At the CCSD(T)//ωB97X-D3(BJ) level, the gas-phase dissociative ionization e⁻ + Ti(SiH3)Cl3 → TiCl3⁺ + SiH3 + 2 e⁻ (remark: not checked against measurements; some of this molecule's thresholds have a large triples correction) shows a thermodynamic threshold (T = 0 K) of 10.68 eV. At the PBE0-D3(BJ)//ωB97X-D3(BJ) level, the gas-phase ion-pair formation e⁻ + SiMe2F(NHSiMe3) → SiMeF(NHSiMe3)⁺ + CH3⁻ + e⁻ (remark: not checked against measurements) shows a thermodynamic threshold (T = 0 K) of 10.03 eV. According to PBE0-D3(BJ)//ωB97X-D3(BJ), the gas-phase electron-impact dissociative ionization e + CF₃OCF=CF₂ → CF₂OCFCF₂⁺ + F + 2e (parent molecule: perfluoro(methyl vinyl ether)) has a thermodynamic threshold (T = 0 K) of 13.25 eV. At the PBE0-D3(BJ)//ωB97X-D3(BJ) level, the gas-phase dissociative electron attachment e⁻ + In(MeCp)Me2 → InMe2⁻ + MeCp (remark: not checked against measurements) shows a thermodynamic threshold (T = 0 K) of 1.27 eV.